compound & symmetry & system & functional & remark & (+2/+1) double donor level above the valence band [eV] & (+2/+1) double donor level below the conduction band [eV] & (+1/0) donor level above the valence band [eV] & (+1/0) donor level below the conduction band [eV] \\
\hline
tetragonal La4Si2O7Se3 & No. 141 & Se vacancy, 4a position with (x, y, z) = (0, 0.75, 0.12) & HSE06 hybrid DFT & further charges may be stable & 2.16 & 1.17 & 2.89 & 0.44 \\